Computed values

DFT (r2SCAN) predicts that FeO3Sc (Amm2, orthorhombic) (using the TiFeO3 cell parameters) (remark: without LO-TO splitting) has an ω_max(Γ) of 728 cm-1. PET-OMAD-S (machine-learned potential) predicts that Mo3NbZr2 (R-3m, rhombohedral) (remark: without LO-TO splitting) has an ω_max(Γ) of 309 cm-1. DFT (r2SCAN) gives Al3As5In2 (I-4m2, tetragonal) (external pressure of 3 GPa) (remark: without LO-TO splitting) an ω_max(Γ) of 389 cm-1. hybrid DFT (HSE06) predicts that Ba2HfOS3 (Immm, orthorhombic) (remark: without LO-TO splitting) has an ω_max(Γ) of 361 cm-1. PET-OMat-S (machine-learned potential) predicts that TiMoC (P31m) (remark: without LO-TO splitting) has an ω_max(Γ) of 667 cm-1. DFT (PBEsol) gives AgNbRu3Ti (Amm2, orthorhombic) (remark: without LO-TO splitting) an ω_max(Γ) of 267 cm-1. PET-OMAD-S (machine-learned potential) predicts that BaCs2Mg2S4 (C2/m, monoclinic) (remark: without LO-TO splitting) has an ω_max(Γ) of 379 cm-1. hybrid DFT (HSE06) gives Br2ClHRb4 (P2/m, monoclinic) (-2% strain applied along the [001] axis) (remark: without LO-TO splitting) an ω_max(Γ) of 452 cm-1. DFT (r2SCAN) predicts that GeSe4Sn3 (Cm, monoclinic) (external pressure of 0.5 GPa) (remark: without LO-TO splitting) has an ω_max(Γ) of 233 cm-1. DFT (r2SCAN) gives Ba2Zn2Sb2O (P63/mmc) (remark: without LO-TO splitting) an ω_max(Γ) of 508 cm-1. DFT (r2SCAN) gives AlN3PSb3 (P3m1, trigonal) (remark: without LO-TO splitting) an ω_max(Γ) of 646 cm-1. MACE-MPA-0 (machine-learned potential) predicts that CHf2Sb (P6_3/mmc, hexagonal) (remark: without LO-TO splitting) has an ω_max(Γ) of 425 cm-1. HSE06+D3(BJ) predicts that Ga2In2S3Se (R3m, rhombohedral) (+2% isotropic strain within the (0001) plane) (remark: without LO-TO splitting) has an ω_max(Γ) of 323 cm-1. hybrid DFT (HSE06) predicts that AgAu2PSe4 (I222, orthorhombic) (external pressure of 1.5 GPa) (remark: without LO-TO splitting) has an ω_max(Γ) of 446 cm-1. DFT (r2SCAN) gives Al3As3InP (Pmm2, orthorhombic) (-2% strain applied along the [010] axis) (remark: without LO-TO splitting) an ω_max(Γ) of 428 cm-1. DFT (PBEsol) gives IrRu2Ti3 (P4/mmm, tetragonal) (remark: without LO-TO splitting) an ω_max(Γ) of 314 cm-1.